First-principles data

Q: What does RPBE give for Ni_{Nb} in niobium disilicide (NbSi2) in P6222 (remark: not checked against measurements)?
A: The defect formation energy relative to the lowest-energy Ni site at the Nb-rich limit where a native defect becomes spontaneous is 3.35 eV, the defect formation energy relative to the lowest-energy Ni site at the Si-rich limit where a native defect becomes spontaneous is 0.00 eV and the ΔEf relative to the most stable Ni site (midpoint chemical potentials) is 0.21 eV.

Task: estimate the r2SCAN+rVV10 result for one N2 molecule in a-ZrO2 (remark: not checked against measurements; a learned potential made the glass; for the intact gas, which may also react with the glass; in some cells one of the path's saddles is unconfirmed, so the barrier may be too low, or a lower path may be missing).
Answer: median Ea for permeation (highest transition state on the easiest route through the glass vs. the free gas, n = 5 cells) 4.82 eV, E_perm incl. ZPE (top of easiest path through the glass vs. free gas, median of 5 cells) 4.88 eV, energy barrier for diffusion along the easiest path through the glass (highest point minus lowest-energy site, median of 5 supercells) 3.61 eV and E_diff incl. ZPE (top of easiest path through the glass vs. lowest site, median of 5 cells) 3.60 eV